1. 4H-aluminium nitride (space group P63mc), point defect C_N, 2a position with (x, y, z) = (0, 0, 0.31): r2SCAN with HSE06 band edges emission width at 300 K (electron capture at charge 0) 0.62 eV
2. orthorhombic GeSe4Sr2 (space group Ama2), point defect Sb_Ge: r2SCAN+rVV10 with HSE06 band edges emission width at 300 K (hole capture at charge 0) 0.39 eV
3. orthorhombic Cs2Te2 (space group Pbam), point defect As_Te: r2SCAN+rVV10 with HSE06 band edges emission width at 300 K (hole capture at charge -1) 0.30 eV
4. tetragonal As4Mg2SiSn (space group I-4), point defect V_As: r2SCAN+rVV10 with HSE06 band edges emission width at 300 K (hole capture at charge -1) 0.31 eV